{"compound": "Zr8CuNiGa2", "space_group": "P422", "method": "HSE12s", "calculated band gap Eg [eV]": 0.00}
{"compound": "ZnTiN2", "space_group": "Pna21", "system": "(010) surface, 6.5 Å film", "method": "r2SCAN meta-GGA", "calculated band gap Eg [eV]": 2.01}
{"compound": "Pd2Au8Ag", "space_group": "C2/m", "system": "(110) surface, 7.8 Å film", "method": "HISS", "calculated band gap Eg [eV]": 0.00}
{"compound": "Ti2STe3", "space_group": "#6", "method": "DFT-LDA", "calculated band gap Eg [eV]": 0.00}
{"compound": "SnCuAg(100)", "space_group": "#139", "system": "8.2 Å thick film", "method": "HSE06 hybrid DFT", "calculated band gap Eg [eV]": 0.00}
{"compound": "CdF2(110)", "space_group": "#136", "system": "14.5 Å thick film", "method": "r²SCAN+SOC", "calculated band gap Eg [eV]": 3.09, "measured": "bulk CdF2 (Fm-3m): band gap = 8.0 eV (approximate value)"}
{"compound": "Al2BP3", "system": "slab model of the (100) surface, ~7 Å thick, indexed on the ordered crystal's axes", "method": "HISS", "calculated band gap Eg [eV]": 1.93}
{"compound": "NiCo2Ru(11-20)", "space_group": "#187", "system": "6.4 Å thick film", "method": "HSE06 hybrid DFT", "calculated band gap Eg [eV]": 0.00}
{"compound": "PbNiF6(10-10)", "space_group": "#148", "system": "4.5 Å thick film", "method": "HSE06 hybrid DFT", "calculated band gap Eg [eV]": 3.88}
{"compound": "CoSmGe", "space_group": "#62", "method": "PBEsol+DMFT", "remark": "4f levels left out", "calculated band gap Eg [eV]": 0.00}
{"compound": "BiInCs2I6", "space_group": "#146", "method": "mTASK", "calculated band gap Eg [eV]": 0.99}
{"compound": "FeSeS(001)", "space_group": "#198", "system": "8.3 Å thick film", "method": "HSE06 hybrid DFT", "calculated band gap Eg [eV]": 2.46}
{"compound": "PtSn2S6", "space_group": "#12", "method": "r²SCAN+D3(BJ)-ATM", "calculated band gap Eg [eV]": 1.56}
{"compound": "MnCo2Ga3", "space_group": "P4/mmm", "system": "(110) surface, 7.8 Å film", "method": "HSE06 hybrid DFT", "calculated band gap Eg [eV]": 0.00}
{"compound": "CoLaGeN(100)", "space_group": "#129", "system": "9.6 Å thick film", "method": "r²SCAN+rVV10", "calculated band gap Eg [eV]": 0.00}
{"compound": "SrCu2Se2", "space_group": "P-3m1", "system": "(11-20) surface, 10.3 Å film", "method": "DFT (PBEsol)", "calculated band gap Eg [eV]": 0.80}